DFT results

Formula  Symmetry  System  Theory  Remark  Result
Ta2Cr2O11  R-3m  -  rVV10  -  G_VRH 36.17 GPa; polycrystalline Young's modulus (Hill) 85.82 GPa; C11 176.3 GPa; C12 60.01 GPa; C13 25.30 GPa
BiSBr  No. 11  two-dimensional (2D) nanosheet, 3 layers  TASK  -  effective mass of electrons 0.34 mₑ
GeSiS3  No. 14  two-dimensional (2D) nanosheet, 1 layer  rVV10  -  E_f -0.54 eV atom⁻¹
BaSr  No. 164  -  DFT (r2SCAN)  -  cell length a 4.408 Å; lattice parameter c 14.58 Å; crystal density 3.046 g/cm^3; average nearest-neighbor distance 4.374 Å; min. internuclear distance 4.340 Å
Y2Rh2Zn  No. 71  -  optB88-vdW  doubtful: it includes the strain energy of another functional's geometry  E_f -0.86 eV atom⁻¹
(10-10) Sc2InN surface  No. 194  8.4 Å film  DFT (r2SCAN)  -  DOS within ~0.2 eV of EF 0.769 states/eV per atom
stannite Ag2CdGeSe4  I-42m  (100) surface, 14.7 Å film  hybrid DFT (HSE06)  -  surface formation energy 0.48 J m-2
Rb2Au2SeTe  No. 38  -  DFT (r2SCAN)  -  volume 36.0 Å³/atom